Calculated properties

- orthorhombic W14VTi (space group Cmmm, #65): r2SCAN plasma frequency 5.85 eV, square root of the mean-square Fermi velocity 7.49 ×10⁵ m/s, figure of merit ρ_0λ 12.0 ×10⁻¹⁶ Ω m², ω_p,min 5.76 eV, maximum plasma energy ħω_p 5.90 eV, ρλ product along the best axis 11.7 ×10⁻¹⁶ Ω m²
- tetragonal Pt3MnBa2Sb4 (space group P-4m2, #115): r²SCAN+rVV10 plasma frequency 3.35 eV, square root of the mean-square Fermi velocity 5.20 ×10⁵ m/s, figure of merit ρ_0λ 26.8 ×10⁻¹⁶ Ω m², ω_p,min 2.09 eV, maximum plasma energy ħω_p 3.82 eV, ρλ product along the best axis 20.6 ×10⁻¹⁶ Ω m²
- orthorhombic ZnRbSbTe3 (space group Cmcm, #63): r²SCAN+rVV10 plasma frequency 0.66 eV, square root of the mean-square Fermi velocity 4.40 ×10⁵ m/s, figure of merit ρ_0λ 556 ×10⁻¹⁶ Ω m², ω_p,min 0.21 eV, maximum plasma energy ħω_p 1.06 eV, ρλ product along the best axis 227 ×10⁻¹⁶ Ω m²
- monoclinic Al3Ag7La2 (space group P2/m, #10): r2SCAN plasma frequency 4.15 eV, square root of the mean-square Fermi velocity 5.57 ×10⁵ m/s, figure of merit ρ_0λ 17.2 ×10⁻¹⁶ Ω m², ω_p,min 3.69 eV, maximum plasma energy ħω_p 4.38 eV, ρλ product along the best axis 15.5 ×10⁻¹⁶ Ω m²
- trigonal Zn2Au2ZrSc (space group P-3m1, #164): r2SCAN plasma frequency 4.67 eV, square root of the mean-square Fermi velocity 5.23 ×10⁵ m/s, figure of merit ρ_0λ 12.7 ×10⁻¹⁶ Ω m², ω_p,min 4.16 eV, maximum plasma energy ħω_p 5.56 eV, ρλ product along the best axis 8.91 ×10⁻¹⁶ Ω m²
- Sr3Ga2Al3 (space group P63/mmc): r2SCAN plasma frequency 3.04 eV, square root of the mean-square Fermi velocity 4.95 ×10⁵ m/s, figure of merit ρ_0λ 27.2 ×10⁻¹⁶ Ω m², ω_p,min 2.60 eV, maximum plasma energy ħω_p 3.24 eV, ρλ product along the best axis 24.8 ×10⁻¹⁶ Ω m²
- tetragonal Bi4SnLa5 (space group I4/m, #87): r²SCAN+rVV10 plasma frequency 2.44 eV, square root of the mean-square Fermi velocity 4.02 ×10⁵ m/s, figure of merit ρ_0λ 36.4 ×10⁻¹⁶ Ω m², ω_p,min 2.19 eV, maximum plasma energy ħω_p 2.86 eV, ρλ product along the best axis 25.6 ×10⁻¹⁶ Ω m²
- Sr3PtBi3 (space group C2/m): r²SCAN+rVV10 plasma frequency 1.95 eV, square root of the mean-square Fermi velocity 3.43 ×10⁵ m/s, figure of merit ρ_0λ 49.8 ×10⁻¹⁶ Ω m², ω_p,min 1.49 eV, maximum plasma energy ħω_p 2.15 eV, ρλ product along the best axis 40.4 ×10⁻¹⁶ Ω m²
- orthorhombic Rh5Mg2Si3 (space group Cmc21, #36): r2SCAN plasma frequency 2.78 eV, square root of the mean-square Fermi velocity 3.12 ×10⁵ m/s, figure of merit ρ_0λ 22.6 ×10⁻¹⁶ Ω m², ω_p,min 2.24 eV, maximum plasma energy ħω_p 3.06 eV, ρλ product along the best axis 18.6 ×10⁻¹⁶ Ω m²
- orthorhombic WVNb (space group Cmme, #67): r2SCAN plasma frequency 6.48 eV, square root of the mean-square Fermi velocity 5.30 ×10⁵ m/s, figure of merit ρ_0λ 6.80 ×10⁻¹⁶ Ω m², ω_p,min 5.39 eV, maximum plasma energy ħω_p 7.58 eV, ρλ product along the best axis 4.99 ×10⁻¹⁶ Ω m²
- orthorhombic GaRhCe (space group Pnma, #62): r2SCAN plasma frequency 2.37 eV, square root of the mean-square Fermi velocity 1.75 ×10⁵ m/s, figure of merit ρ_0λ 19.7 ×10⁻¹⁶ Ω m², ω_p,min 2.13 eV, maximum plasma energy ħω_p 2.73 eV, ρλ product along the best axis 15.7 ×10⁻¹⁶ Ω m²
- YSc3Rh2 (space group Pmc21): r2SCAN plasma frequency 1.96 eV, square root of the mean-square Fermi velocity 1.84 ×10⁵ m/s, figure of merit ρ_0λ 25.5 ×10⁻¹⁶ Ω m², ω_p,min 1.75 eV, maximum plasma energy ħω_p 2.15 eV, ρλ product along the best axis 21.6 ×10⁻¹⁶ Ω m²
- tetragonal Au9Pt2Pd (space group P4/mmm, #123): r2SCAN plasma frequency 6.75 eV, square root of the mean-square Fermi velocity 9.20 ×10⁵ m/s, figure of merit ρ_0λ 10.5 ×10⁻¹⁶ Ω m², ω_p,min 6.66 eV, maximum plasma energy ħω_p 6.94 eV, ρλ product along the best axis 10.0 ×10⁻¹⁶ Ω m²
- rhombohedral AuNiSe2 (space group R-3m, #166): r2SCAN plasma frequency 2.74 eV, square root of the mean-square Fermi velocity 4.55 ×10⁵ m/s, figure of merit ρ_0λ 32.0 ×10⁻¹⁶ Ω m², ω_p,min 1.17 eV, maximum plasma energy ħω_p 3.25 eV, ρλ product along the best axis 23.3 ×10⁻¹⁶ Ω m²
- orthorhombic Ir2Rh (space group Immm, #71): r2SCAN plasma frequency 8.55 eV, square root of the mean-square Fermi velocity 6.46 ×10⁵ m/s, figure of merit ρ_0λ 4.66 ×10⁻¹⁶ Ω m², ω_p,min 7.98 eV, maximum plasma energy ħω_p 9.12 eV, ρλ product along the best axis 4.01 ×10⁻¹⁶ Ω m²
- monoclinic FeCrSc2Si2C (space group Cm, #8): r2SCAN plasma frequency 2.10 eV, square root of the mean-square Fermi velocity 2.36 ×10⁵ m/s, figure of merit ρ_0λ 28.1 ×10⁻¹⁶ Ω m², ω_p,min 1.32 eV, maximum plasma energy ħω_p 2.76 eV, ρλ product along the best axis 17.0 ×10⁻¹⁶ Ω m²
- monoclinic Cu2RhBa8 (space group C2/m, #12): r²SCAN+rVV10 plasma frequency 1.27 eV, square root of the mean-square Fermi velocity 2.35 ×10⁵ m/s, figure of merit ρ_0λ 77.0 ×10⁻¹⁶ Ω m², ω_p,min 1.18 eV, maximum plasma energy ħω_p 1.33 eV, ρλ product along the best axis 71.0 ×10⁻¹⁶ Ω m²
- Sr2Mg3Ir2 (space group C2/m): r2SCAN plasma frequency 3.26 eV, square root of the mean-square Fermi velocity 4.81 ×10⁵ m/s, figure of merit ρ_0λ 23.6 ×10⁻¹⁶ Ω m², ω_p,min 2.82 eV, maximum plasma energy ħω_p 3.60 eV, ρλ product along the best axis 20.5 ×10⁻¹⁶ Ω m²
- orthorhombic RuV12Si3 (space group Pmmm, #47): r2SCAN plasma frequency 2.11 eV, square root of the mean-square Fermi velocity 1.62 ×10⁵ m/s, figure of merit ρ_0λ 20.0 ×10⁻¹⁶ Ω m², ω_p,min 2.07 eV, maximum plasma energy ħω_p 2.17 eV, ρλ product along the best axis 18.8 ×10⁻¹⁶ Ω m²
- trigonal AlCo2Si2 (space group P-3m1, #164): r2SCAN plasma frequency 4.50 eV, square root of the mean-square Fermi velocity 5.76 ×10⁵ m/s, figure of merit ρ_0λ 14.2 ×10⁻¹⁶ Ω m², ω_p,min 3.73 eV, maximum plasma energy ħω_p 4.84 eV, ρλ product along the best axis 12.0 ×10⁻¹⁶ Ω m²
- monoclinic AuTe2Br (space group Cm, #8): r²SCAN+rVV10 plasma frequency 0.88 eV, square root of the mean-square Fermi velocity 3.61 ×10⁵ m/s, figure of merit ρ_0λ 243 ×10⁻¹⁶ Ω m², ω_p,min 0.38 eV, maximum plasma energy ħω_p 1.10 eV, ρλ product along the best axis 175 ×10⁻¹⁶ Ω m²
- Ba4S (space group Pm-3m): r²SCAN+rVV10 plasma frequency 2.04 eV, square root of the mean-square Fermi velocity 2.80 ×10⁵ m/s, figure of merit ρ_0λ 34.0 ×10⁻¹⁶ Ω m²
- Heusler InCu2Lu: r2SCAN plasma frequency 5.39 eV, square root of the mean-square Fermi velocity 7.51 ×10⁵ m/s, figure of merit ρ_0λ 13.6 ×10⁻¹⁶ Ω m²
- monoclinic RhY2 (space group C2/m, #12): r2SCAN plasma frequency 2.89 eV, square root of the mean-square Fermi velocity 3.05 ×10⁵ m/s, figure of merit ρ_0λ 19.5 ×10⁻¹⁶ Ω m², ω_p,min 2.34 eV, maximum plasma energy ħω_p 3.14 eV, ρλ product along the best axis 16.8 ×10⁻¹⁶ Ω m²